First-principles data

Calculations on substitutional hafnium on the aluminum site neighboring substitutional calcium on the aluminum site (Hf$_{\mathrm{Al}}$–Ca$_{\mathrm{Al}}$) in alpha-aluminum(III) oxide (charge +2, spin 1, about C1 symmetry, nucleus: Hf with 6 O at 2.00 to 2.08 Å, part of the defect, 5.36 Å from the atom with the most spin) with r2SCAN on HSE06 geometries yield a local spin population from Voronoi analysis of 0.000 electrons. With PW6B95-D3(BJ)//ωB97X-D3(BJ), we obtain for the gas-phase protolysis Ni(CH2CHCH2)Cp + H2O2 → Ni(OOH)Cp + CH3CHCH2 (remark: the same calculation in ωB97M-V missed its lab check on activation energies; part of the path wasn't followed, so the barrier may be higher) an enthalpy barrier at 298 K with respect to the free reactants on the singlet potential energy surface of 62.3 kJ/mol. With r2SCAN meta-GGA, we obtain for ceric oxide (space group Fm$\bar{3}$m) (cubic fluorite, shear plane (001), shear direction [100], all other σ$_{ij}$ = 0) (remark: past the first instability in r2SCAN) a volume strain ε$_V$ under 28% applied shear strain of 5.7 %, a volume strain ε$_V$ under 31.5% applied shear strain of 7.2 %, a volume strain ε$_V$ under 35% applied shear strain of 8.9 %, a volume strain ε$_V$ under 38.5% applied shear strain of 10.7 %, a volume strain ε$_V$ under 42% applied shear strain of 12.6 % and a volume strain ε$_V$ under 45.5% applied shear strain of 14.7 %. With B2GP-PLYP-D3(BJ)//ωB97X-D3(BJ), we obtain for the gas-phase ion-pair formation e⁻ + GaCl2(hmds) → GaCl(hmds)⁺ + Cl⁻ + e⁻ (hmds: bis(trimethylsilyl)amido) (remark: not checked against measurements) a 0 K thermochemical limit for the reaction of 7.25 eV. Calculations on the gas-phase dissociative ionization e⁻ + Cu(OH)(iPr-amd) → Cu(iPr-amd)⁺ + OH + 2 e⁻ (iPr-amd: N,N'-diisopropylacetamidinato) with B2GP-PLYP-D3(BJ)//ωB97X-D3(BJ) (remark: not checked against measurements) yield a 0 K thermochemical limit for the reaction of 9.41 eV. With HISS, we obtain for an N dangling bond (backed by three Ga) near the interface of Si3N4 on the polar faces of GaN (1.0 Å into the GaN from interface 2, the N face, (000-1), of GaN against Si3N4) (remark: one site in one model; a metastable level in HSE06; the defect moves or rebonds away from this site; a nearby site is lower; a lower state of another sort isn't counted; involves a charge at which the stack's own anions bond to each other; the same calculation in HSE06 failed its lab check on Si and SiC) a (+1/0) charge transition level above the VBM of GaN of 2.07 eV. With HSE06 hybrid DFT, we obtain for a vacancy on the oxygen sublattice neighboring substitutional carbon on the oxygen site (V$_{\mathrm{O}}$–C$_{\mathrm{O}}$) in monoclinic hafnium(IV) oxide (space group P2$_1$/c) (at O sites with 4 Hf neighbors (average 2.20 Å) and 3 Hf neighbors (average 2.08 Å), spin moment 0 μB in the +2 charge state and 1 μB in the +1 charge state, with the +1 charge state in a metastable structure) (remark: it has rearranged away from the named sites; one charge is never the lowest (negative U); one vibration describes it poorly; the host also self-traps holes; such barriers missed their lab check, and real ones can be far lower) a Marcus barrier for hole capture in charge state +1 of 2.04 eV. Calculations on a free-standing (-111) film of 6 cation layers cut from monoclinic (P21/c) HfO2 (with 2 H2O taken up on each face, doped with 2 Al for Hf and 1 O vacancy per 44 Å² cell, dopants in the second cation layer) with PBEsol on r2SCAN+rVV10 geometries (remark: not checked against measurements) yield a solution energy relative to corundum and monoclinic HfO$_2$ of 1.068 eV per Al. Calculations on C on O's site next to N on O's site in monoclinic ZrO2 (space group P21/c) (charge +3, on the O site with 3 Zr at 2.05 to 2.16 Å, atom: C with 1 N at 1.18 Å and 2 Zr at 2.45 to 2.49 Å, part of the defect) with PBEsol ΔSCF on r2SCAN geometries (remark: such values missed their lab check; less sure, as charge may have moved towards the hole) yield a C 1s binding energy minus that of interstitial carbon in charge state +4 of -4.72 eV. With ωB97X-D3(BJ), we obtain for the activated complex of the insertion CuI(g) + SiCl$_2$(g) → Cu(SiCl$_2$I)(g) (singlet PES, step 2/2) a modulus of the imaginary frequency ω‡ of 69 cm-1 and a Σq_Hirshfeld (atoms of reactant 1) of 0.18 e. With PBEsol on HSE06 geometries, we obtain for substitutional sulfur neighboring substitutional indium (S$_{\mathrm{Ge}}$–In$_{\mathrm{Ge}}$) in germanium (at the measured lattice, charge 0, spin 1/2, about C3v symmetry, nucleus: S with 3 Ge at 2.47 to 2.48 Å and 1 In at 2.65 Å, part of the defect, 2.47 Å from the atom with the most spin) (remark: the cell is far too small for this state; sensitive to the k-mesh) a ³³S nuclear quadrupole coupling constant of 10.9 MHz and a local spin population from Voronoi analysis of 0.048 electrons. With TASK, we obtain for oxygen vacancy with incorporated nitrogen near the interface between amorphous HfO$_2$ and the amorphous SiO$_2$ beneath it (2.7 Å from interface 1 on the amorphous HfO$_2$ side) (remark: one site in one model; the same calculation in HSE06 missed its lab check) a +1/-1 trap level above the valence band edge of amorphous HfO$_2$ of 1.44 eV. With r2SCAN meta-GGA, we obtain for an O atom (bonded to 2 In and 3 Zn; to 1 In and 3 Zn without the defect; 3.71 Å from the defect) at an O vacancy holding one H (charge -1; as H on metal; the missing O was bonded to 1 Ga and 3 Zn; nearest metals Ga at 1.8 Å, Zn at 1.9 Å, Zn at 2.5 Å, Zn at 2.9 Å and Zn at 3.3 Å) in amorphous oxide with a metal composition of In:Ga:Zn = 2:1:3 (remark: not checked against measurements; a learned potential made the glass; it may ionize in a larger cell; metals trap two of the electrons, and in HSE06 such forms are almost never as stable as charge +1; without the cell's charged background, about 0.2 eV higher per unit of positive charge; with the core hole its sign may differ) an O 1s binding energy shift without final-state effects, relative to the O average in the defect-free film of -0.30 eV and an O 1s binding energy shift in the initial-state approximation, relative to the same atom without the defect of 0.10 eV. Calculations on gaseous BiF3 (name: bismuth trifluoride) with G0W0@ωB97X-D3(BJ)//ωB97X-D3(BJ) (remark: not checked against measurements) yield a binding energy of occupied level 2 counted down from the HOMO, degenerate levels counted once of 14.3 eV, a binding energy of occupied level 3 counted down from the HOMO, degenerate levels counted once of 14.6 eV, a binding energy of occupied level 4 counted down from the HOMO, degenerate levels counted once of 15.3 eV, a binding energy of occupied level 5 counted down from the HOMO, degenerate levels counted once of 15.8 eV, a binding energy of occupied level 6 counted down from the HOMO, degenerate levels counted once of 20.8 eV and a binding energy of occupied level 7 counted down from the HOMO, degenerate levels counted once of 35.6 eV. With r2SCAN+rVV10//rev-vdW-DF2, we obtain for the reaction MoOCl4* → MoOCl3* + Cl* on Si-terminated tetragonal MoSi2(112) precovered with 6.5 CH3 per nm² (1.24 nm² cell) (remark: the same calculation in rev-vdW-DF2 missed its lab check on clean surfaces' barriers; the layer has a lower arrangement that the search missed; the barrier may be too high, as the path starts above the reactants' lowest state; the surface itself rearranges; the layer rearranges into a higher form than its reference, and a lower one may exist; may include a further rebuilding of the surface; any barrier to entering the layer is left out) an apparent activation barrier, referenced to the gas-phase reactant of -1.17 eV. Calculations on the dissociation of adsorbed Mo(CH$_2$CHCHCH$_2$)$_3$ into adsorbed Mo(CH$_2$CHCHCH$_2$)$_2$(CH$_2$CHCCH$_2$) and H on NH-precovered Mo(110) (9.1 NH per nm²) (surface cell area 1.75 nm²) with harmonic transition-state theory on rev-vdW-DF2 (remark: this method missed its lab check on clean surfaces' barriers; the layer has a lower arrangement that the search missed; any barrier to entering the layer is left out; may be too fast, as any rise to the separated fragments isn't counted) yield a log10 γ (reaction probability per gas-phase collision with the surface, no blocking by the layer, 300 °C) of 0.0. Calculations on Sn migration by the vacancy mechanism in VN (space group P-6m2) (on V's site, paired with a vacancy of V) with PBEsol on r2SCAN geometries (remark: not checked against measurements; a structure wasn't relaxed in its final electronic state; activation energies built on it missed their lab check) yield a migration energy in the (001) plane of 2.84 eV, an upper-bound activation energy for migration in three dimensions of 3.03 eV and a highest transition-state energy among the impurity hops, referenced to the ground-state impurity–vacancy complex of 1.59 eV. With LDA + Kubo-Greenwood on PBEsol geometries, we obtain for amorphous Mo45N30O25 (melt-quenched, atoms at rest) (remark: the same calculation in r2SCAN missed its lab check on glasses; the true value may be far higher, owing to localization; a learned potential made the glass) an electrical resistivity in the T → 0 limit of 320 μΩ-cm. With r2SCAN+rVV10, we obtain for the band of the antisymmetric Si-O stretch of O bonded to C and Si (mixed with the O-C stretch of CH3 bonded to O; one mode per cell) at the reacting site after the step Si-H* + SiPh(OMe)3 → Si-SiPh(OMe)2* + MeOH on Si(100)-(2×1), with one H on each dimer atom (1.2 nm² cell) (remark: the product may have lower forms) a mean length of the bonds involved in the stretch of 1.642 Å, a bond-projected interatomic force constant in Cartesian coordinates of 24.1 eV/Å² and a share of the assigned vibration in the band of 73 %. With HSE06 on r2SCAN geometries, we obtain for a Zn atom (bonded to 4 O and 1 H; to 4 O without the defect; 2.19 Å from the defect) at an O vacancy holding two H (charge 0; as two H on metals; the missing O was bonded to 1 In, 1 Ga and 2 Zn; nearest metals Ga at 1.8 Å, Zn at 2.1 Å, In at 2.4 Å, Zn at 2.6 Å and Ga at 3.3 Å) in amorphous oxide with a metal composition of In:Ga:Zn = 1:1:4 (remark: such values missed their lab check; a learned potential made the glass) a C_Q(⁶⁷Zn) of -23.1 MHz. With r2SCAN meta-GGA, we obtain for an O atom (bonded to 2 In and 2 Ga; 2.91 Å from the defect) at an O vacancy holding one H (charge -1; as H on metal; the missing O was bonded to 1 In and 2 Ga; nearest metals Ga at 1.7 Å, Ga at 1.9 Å, In at 1.9 Å, In at 3.2 Å and In at 3.3 Å) in amorphous In-Ga-O with In:Ga = 2:1 (remark: such values missed their lab check; a learned potential made the glass; it may ionize in a larger cell; metals trap two of the electrons, and in HSE06 such forms are almost never as stable as charge +1) an electric quadrupole coupling constant C_Q of the O-17 nucleus of 1.86 MHz and a η$_Q$ of 0.61. Calculations on the reaction Ir(C2H4)2(acac)* → Ir(C2H4)(acac)* + C2H4* on Ir(111) precovered with 15.5 Zn per nm² (1.61 nm² cell, acac: acetylacetonate) with r2SCAN+rVV10//rev-vdW-DF2 (remark: the same calculation in rev-vdW-DF2 missed its lab check on clean surfaces' barriers) yield an activation energy from the adsorbed reactant of 0.74 eV and an apparent activation barrier, referenced to the gas-phase reactant of -0.29 eV. With r2SCAN ΔSCF on r2SCAN+rVV10 geometries, we obtain for an S atom (bonded to 2 C, and to Ta of the surface) of intact adsorbed thiophene on distorted, bare (100) slab of cubic TaN (coverage 0.65 × 10¹⁴ cm⁻²) (remark: not checked against measurements; the thin slab distorts; the surface is metastable, as it has a lower form; the slab is probably too thin, so it may be 0.4 eV off) a core-level S 2p3/2 binding-energy shift (relative to S bonded to 2 C in gaseous thiophene, after adding the adsorbate-free surface's work function) of -3.16 eV, an initial-state part of the S 2p3/2 shift (relative to S bonded to 2 C in gaseous thiophene, after adding the adsorbate-free surface's work function) of -0.27 eV and a final-state (screening) part of the S 2p3/2 shift (relative to S bonded to 2 C in gaseous thiophene, after adding the adsorbate-free surface's work function) of -2.89 eV. Calculations on an O atom (bonded to 3 Al at 1.78 to 1.85 Å; 3.2 Å from the defect's centre; 2.7 Å into the amorphous Al2O3 from the interface at the Si face (0001) of 4H-SiC) at an O vacancy (charge +2; 2.9 Å into the amorphous Al2O3 from the interface at the Si face (0001) of 4H-SiC) in a stack of Al$_2$O$_3$/4H-SiC(0001) with r2SCAN ΔSCF on HSE06 geometries (remark: atoms' shifts narrowly missed their lab check; one small model of the interface; includes a wider rearrangement of the stack; atoms move off their sites) yield a defect-induced shift in the O 1s binding energy of the same atom of 0.83 eV.